Calculated properties

r2SCAN+rVV10 predicts that BiIn$_2$Sb (P$\bar{4}$m2) has an electrons per atom (filled shells, In 5s) of 1.2, a band centre from the Fermi level (filled shells, In 5s) of -5.78 eV, an electrons per atom (filled shells, In 5p) of 1.8, an electrons per atom (filled shells, Bi 6s) of 1.6, a band centre from the Fermi level (filled shells, Bi 6s) of -10.96 eV and an electrons per atom (filled shells, Bi 6p) of 3.4.